At the r2SCAN+rVV10 level, Mg2Bi (P4/nmm) shows a plasma energy ħω_p of 5.47 eV, an rms Fermi velocity ⟨v_F²⟩^(1/2) of 8.45 ×10⁵ m/s, a product of resistivity and mean free path of 15.0 ×10⁻¹⁶ Ω m², a lowest free-carrier plasma energy of 4.39 eV, a Drude plasma energy (maximum over directions) of 5.93 eV and a ρλ along the most favorable axis of 13.2 ×10⁻¹⁶ Ω m². According to DFT-r2SCAN, AlYSe3 (Cmc21) has a r2SCAN Eg w/o SOC of 2.26 eV. According to r2SCAN+U, NiY2GeO6 (P21/c) has an electron effective mass m* of 2.70 m_0. At the r2SCAN+U+rVV10 level, KCuPuBr6 (C2/c) shows a number of 3p electrons per potassium atom in filled states of 6.0, a centre of gravity of the occupied K 3p states with respect to the Fermi energy of -13.04 eV, a number of 3d electrons per copper atom in filled states of 9.8, a centre of gravity of the occupied Cu 3d states with respect to the Fermi energy of -2.25 eV, a number of 6d electrons per plutonium atom in filled states of 2.1 and a number of 5f electrons per plutonium atom in filled states of 5.0. According to r2SCAN+rVV10, PtBiAgTe3 (Pnma) has an electric field gradient Vzz at Ag of 6.69 ×10²¹ V/m², a quadrupole asymmetry parameter for silver of 0.09, an electric field gradient Vzz at Bi of 11.1 ×10²¹ V/m², a quadrupole asymmetry parameter for bismuth of 0.70, a magnitude of the Bi quadrupole coupling constant of 114 MHz and a max. NQR freq. (Bi) of 18.2 MHz. At the r2SCAN+rVV10 level, Fr2PdP2 (Cmcm) shows a mean atomic volume of 32.6 Å³ per atom. At the r2SCAN+rVV10 level, SeBr3Cl (Pmn21) shows an E above hull of 49 meV atom⁻¹, a cohesive energy (E_coh) of 1.89 eV per atom and a calculated density of 3.72 g/cc. According to DFT-r2SCAN, InPdTi2 (P21/m) has a mean Bader effective charge QB of Ti of 1.02 e, a mean Bader effective charge QB of Pd of -1.44 e and a mean Bader effective charge QB of In of -0.60 e.